Calculated properties

SevenNet-0 (machine-learned potential) run on Ca2Pt4Al3Si (P-4m2), Ga on the Al site (Ga(Al)) (5-fold site), substituted fraction x = 1/12 finished: substitution energy = 0.34 eV
SCAN+rVV10 run on PdGaO2 (P63/mmc) (remark: doubtful: it includes the strain energy of another functional's geometry) finished: formation energy = -1.50 eV per atom
PET-MAD-S 1.6 (machine-learned potential) run on Hf3Zr4N7 (R3), neutral Zr vacancy (site 2 of 2), 28-atom cell, from the pure elements finished: formation energy = 2.06 eV
HSE06 run on MgCd2Hg2S5 (I-4m2) finished: lattice constant a = 4.153 Å, lattice constant c = 29.07 Å, density = 5.369 g/cm³, mean distance to the nearest neighbour = 2.523 Å, shortest distance between two atoms = 2.461 Å
r2SCAN run on YAg5Al7 (C2), Ga substituting for Al (next to 6 Ag, 7 Al and 1 Y), 1 in 14 finished: lattice constant a = 10.72 Å, lattice constant b = 8.968 Å, lattice constant c = 5.497 Å, mean distance from the doped site to its 14 nearest neighbours = 3.058 Å, change in volume per atom = 0.126 %
HSE06 run on Hf5TiN6 (P-6m2), Sn on the Ti site (Sn(Ti)), substituted fraction x = 1/4 finished: density of states within about 0.4 eV of the Fermi level = 0.206 states/eV per atom
HSE06 run on Ta5NbC6 (P-3m1), Hf on the Nb site (Hf(Nb)), substituted fraction x = 1/4 finished: density of states within about 0.4 eV of the Fermi level = 0.245 states/eV per atom
r2SCAN run on TaRu2Fe (Fm-3m), neutral Fe-on-Ta antisite defect (Fe(Ta)), 32-atom supercell, referenced to the pure elements finished: formation energy = 1.41 eV
PET-OMAD-S (machine-learned potential) run on BaMg6Ag3Au (P-6m2) finished: bulk modulus = 49 GPa
TPSS run on filled skutterudite ThFe4P12, neutral P-on-Fe antisite defect (P(Fe)), 34-atom supercell, referenced to the pure elements (remark: doubtful: it includes the strain energy of another functional's geometry) finished: formation energy = 5.06 eV
r2SCAN run on SrCo2Ga2 (100) (I4/mmm), 6.2 Å thick film finished: surface energy = 1.08 J/m²
PBEsol run on W3Ta3Al2 (Pmm2) finished: formation energy = -0.11 eV per atom